- Rb2CdSnCl6 (R-3): PBEsol enthalpy of formation -1.49 eV atom⁻¹
- CsRbRuCl4Br2 (I-4m2): PBEsol enthalpy of formation -1.26 eV atom⁻¹
- Y4As2PSb (Cmmm): MS-B86bl (remark: doubtful: it includes the strain energy of another functional's geometry) enthalpy of formation -1.53 eV atom⁻¹
- CaTlSbCl6 (P312): PBEsol enthalpy of formation -1.45 eV atom⁻¹
- Nb14PtSn (Cmmm): PBEsol enthalpy of formation -0.12 eV atom⁻¹
- Ti3Al7 (C2/m): MACE-MPA-0 (machine-learned potential) enthalpy of formation -0.41 eV atom⁻¹
- TaAg6Pt2 (Immm): PET-OMAD-S (machine-learned potential) enthalpy of formation 0.08 eV atom⁻¹
- YTi2Rh3 (P4/mmm): HSE06 (remark: doubtful: it includes the strain energy of another functional's geometry) enthalpy of formation -0.98 eV atom⁻¹
- Sc3In2Te6 (C2/m): LDA (remark: doubtful: it includes the strain energy of another functional's geometry) enthalpy of formation -0.94 eV atom⁻¹
- Sc2InN3 (P4/nmm): PBEsol enthalpy of formation -1.32 eV atom⁻¹
- K3RbNa2Ir2Br12 (Cm): PET-MAD-S 1.6 (machine-learned potential) enthalpy of formation -1.44 eV atom⁻¹
- Ta5Ti (P-6m2): PBEsol enthalpy of formation 0.20 eV atom⁻¹
- ZrNbSb (Pnma): HSE06 (remark: doubtful: it includes the strain energy of another functional's geometry) enthalpy of formation -0.69 eV atom⁻¹
- RbK3Ga4H4 (Pm): r²SCAN enthalpy of formation -0.24 eV atom⁻¹
- HfPd2Cu (P4/mmm): HSE06 (remark: doubtful: it includes the strain energy of another functional's geometry) enthalpy of formation -0.70 eV atom⁻¹
- CaGa4O7 (C2/c): LDA (remark: doubtful: it includes the strain energy of another functional's geometry) enthalpy of formation -2.38 eV atom⁻¹